DFT results

According to HSE06 on r2SCAN+rVV10 geometries, a bilayer of GaSe-type GaInSe2 (Se-Ga-In-Se from the bottom) in AbbA BaaB stacking (sites lettered from the bottom, anions in capitals) (remark: not checked against measurements) has a top of the valence band at 0.17 of the distance from Γ to M referred to the vacuum level above of -6.331 eV, a projected weight of the highest-energy valence band state on layer 1 from the bottom of 34 %, a projected weight of the highest-energy valence band state on layer 2 from the bottom of 66 %, a CBM energy at the Γ point referenced to the top-surface vacuum level of -4.465 eV, a layer 1 character of the conduction-band minimum (bottom layer = 1) of 72 % and a layer 2 character of the conduction-band minimum (bottom layer = 1) of 28 %. At the rev-vdW-DF2 level, a 6-layer stack of WSe₂ in AbA CaC AbA CaC AbA BcB stacking (registry given bottom first, anions in caps) (remark: not checked against measurements) shows an E_VBM − E_vac (top side) of -5.149 eV and a vacuum-aligned CBM (top-side vacuum reference) of -4.114 eV. According to LDA, a bilayer of GaSe-type GaInS2 (S-In-Ga-S from the bottom) on PtSe2 in AbC BaaB stacking (site order bottom to top, uppercase = anion, coherently strained layers) (remark: not checked against measurements) has an E_VBM − E_vac (top side) of -5.348 eV and a vacuum-aligned CBM (top-side vacuum reference) of -4.222 eV. According to LDA, a bilayer of α-In2Se3-type In2Te3 (fourfold side down) on α-In2Se3-type In2Te3 (fourfold side up) in AcBbA CbBaC stacking (sites lettered from the bottom, anions in capitals) (remark: not checked against measurements) has an E_VBM − E_vac (top side) of -5.609 eV and a vacuum-aligned CBM (top-side vacuum reference) of -5.197 eV.